We ran SevenNet-0 (machine-learned potential) on AlTaZrC (#44) and found that its volume is 16.1 Å³ per atom.